DFT results

Crystal & Symmetry & Case & Functional & Remark & Result \\
\hline
Y2RhPt5 & Pbam & neutral Pt vacancy (site 2 of 3), 32-atom cell & r²SCAN & - & mean outward shift of the defect site's first shell of neighbours -0.020 Å; largest shift of a host atom 0.153 Å \\
CsTlZn2Sb2 & P-3m1 & - & HISS & - & calculated smallest direct gap 1.215 eV \\
cubic perovskite BaNbO3 & Pm-3m & Mo substituting for Nb, 1 in 8 & r²SCAN & - & lattice constant a 4.098 Å; mean distance from the doped site to its 6 nearest neighbours 2.089 Å; change in volume per atom -0.134 % \\
ZrTeS$_2$ & Pm & - & MN12-SX & - & calculated band gap 0.00 eV \\
HfTiN$_2$ & R-3m & O on the N site, 1 out of 14 & HSE & - & substitution energy -1.35 eV \\
Ba$_2$Ta$_5$O$_9$ & P4/mmm & neutral missing Ba atom, cell size N$_{atoms}$ = 32 & r²SCAN & - & density of states within about 0.4 eV of the Fermi level 0.176 states/eV per atom \\
CdZn$_2$O$_3$ & P2$_1$ & neutral missing Zn atom (site 1 of 2), cell size N$_{atoms}$ = 24 & GGA-PBEsol & doubtful: the moment doesn't fit the electron count, so bands are partly filled on this k-mesh & net spin moment of the cell 1.841 μB; largest spin moment on one atom 0.295 μB \\
Sc$_5$SbSe$_5$ & C2/m & (100)-oriented surface, 11.5 Å thick layer & TM & - & work function 3.81 eV \\
Hf$_3$ZrSb$_2$As$_2$ & P3m1 & neutral missing As atom (next to 3 Hf and 3 Zr), supercell size: 32 atoms, reference: pure elements & r²SCAN & - & formation energy 4.63 eV \\
Ir8Cu & I4/mmm & (100) surface, 16.2 Å film & LDA & - & work function 4.65 eV \\
Sc$_2$Se$_2$Te & Immm & (100)-oriented surface, 7.8 Å thick layer & LDA & doubtful: it includes the strain energy of another functional's geometry & surface energy 0.89 J/m² \\
TiNb$_5$ & Cmmm & (100)-oriented surface, 6.9 Å thick layer & r²SCAN & - & surface energy 2.15 J/m² \\